Simulation summary

We ran rev-vdW-DF2 on adsorbed SiF4 on Si–Ti-terminated C54-TiSi2(131) (lattice constants ordered a < b < c) and found that its shortest bond from adsorbate F to surface Ti is 2.28 Å and its longest F-Si bond length within the adsorbate is 1.61 Å.
We ran optB88-vdW//rev-vdW-DF2 on Cu(acac)2 adsorbed on Al/Cu-terminated θ-CuAl2(101) (acac: acetylacetonate) (remark: the same calculation in rev-vdW-DF2 missed its lab check; some starts fell apart, so it may be short-lived) and found that its adsorption energy (negative if bound) is -4.74 eV and its formation energy (against Cu(s), CH4(g), H2O(g) and H2(g)) is 6.78 eV.
We ran optB88-vdW on rev-vdW-DF2 geometries on an ordered monolayer of the carboxylic acid C8H8O2 (R-COOH → RCOO* + H*, R = benzyl, H* on a surface anion) on bare rutile SnO2(110) (3.11 molecules per nm², 2 per cell) (remark: not checked against measurements; sensitive to the slab's thickness) and found that its reaction energy per molecule (from the uncoated surface and the gas, negative if favourable) is -3.02 eV.
We ran transition-state theory with Eckart tunneling on ωB97M-V//ωB97X-D3(BJ) on the vapor-phase addition of SiH2Cl2 to the tantalum complex Ta((CH3)3CN)(N(CH3)2)3 to form Ta(SiH2ClNC(CH3)3)(N(CH3)2)3Cl (remark: not checked against measurements; overstated, as the saddle lies below the reactants; may be far slower at low pressure) and found that its log10 of the reaction probability per collision (100 °C, high-pressure limit) is -7.1, its log10 of the reaction probability per collision (200 °C, high-pressure limit) is -7.1, its log10 of the reaction probability per collision (300 °C, high-pressure limit) is -7.1 and its log10 of the reaction probability per collision (400 °C, high-pressure limit) is -7.0.